{"compound": "baddeleyite (ZrO2)", "system": "C at the O position neighboring La at the Zr position", "method": "r²SCAN", "metastable (4+/3+) CTL above the VBM [eV]": 1.29, "metastable (3+/2+) CTL above the VBM [eV]": 2.28, "metastable (2+/1+) CTL above the VBM [eV]": 2.28, "metastable (1+/0) CTL above the VBM [eV]": 2.19, "metastable (1-/2-) CTL above the VBM [eV]": 3.02, "metastable (2-/3-) CTL above the VBM [eV]": 2.69}
{"compound": "(10-11)-oriented PbTaS2 surface", "space_group": "P63/mmc", "system": "outermost layer half a plane of S, subsurface Pb and, on the other side, outermost layer half a plane of S, subsurface S and Ta", "method": "r²SCAN", "surface energy averaged over both terminations [J m⁻²]": 0.97, "isotropic part of the mean tensile surface stress [N/m]": 0.3}
{"compound": "(001)-oriented inverse perovskite Ba3GeO surface", "space_group": "Pnma", "system": "outermost layer 2 Ba, subsurface Ba, from the bulk band edges", "method": "r2SCAN+rVV10", "electron affinity [eV]": 1.4}
{"compound": "Sr3Cu2O4Br2", "space_group": "I4/mmm", "method": "r2SCAN+rVV10", "volume [Å³/atom]": 17}
{"compound": "(100)-oriented Li2CaGeO4 surface", "space_group": "I-42m", "system": "outermost layer 2 O, subsurface Li2CaGe", "method": "r²SCAN", "surface energy [J m⁻²]": 1.1}
{"compound": "(100)-oriented ordered FeSe1.5S0.5 surface", "space_group": "Pm", "system": "outermost layer Se, subsurface Fe, from the bulk band edges", "method": "r²SCAN", "ionization potential (IP) [eV]": 5.7}
{"compound": "Cd4TeSe3", "space_group": "Pmm2", "method": "r2SCAN+rVV10", "volume [Å³/atom]": 30}
{"compound": "Tl2PdI4Br2", "space_group": "C2/m", "method": "r2SCAN+rVV10", "shortest Pd–Br bond length [Å]": 2.49, "shortest Pd–I bond length [Å]": 2.69, "shortest Tl–Br bond length [Å]": 3.34}